Calculated properties

[HSE06 ΔSCF on r²SCAN+rVV10 geometries] hydroxyl-terminated α-Al2O3(0001) at a bridging OH coverage of 15.3 nm⁻², O atom (in C10H14IrO4; bonded to C and Ir; O-C 1.28 Å, O-Ir 1.99 Å; one of 2 alike) of the adsorbed product of the step O-H* + Ir(acac)3 → O-Ir(acac)2* + Hacac, adsorbate coverage of 0.73 per nm² (remark: not checked against measurements; the product may have lower forms): core-level O 1s binding-energy shift (relative to O bonded to C and Ir in gaseous Ir(acac)3) = -0.69 eV
[r²SCAN ΔSCF] amorphous In-Zn oxide (In:Zn = 5:1), O atom (neighbours In at 2.14 Å (which has 5 O), In at 2.18 Å (6 O), In at 2.18 Å (6 O), In at 2.37 Å (6 O); 3.35 Å from the defect) at an O vacancy (charge +2; the missing O was bonded to 2 In and 1 Zn; nearest metals Zn at 2.1 Å, In at 2.5 Å, In at 2.5 Å, Zn at 2.6 Å and In at 3.4 Å) (remark: not checked against measurements; a learned potential made the glass; without the cell's charged background, about 0.2 eV higher per unit of positive charge): EB(O 1s) − ⟨EB(O 1s, defect-free film)⟩ = -0.15 eV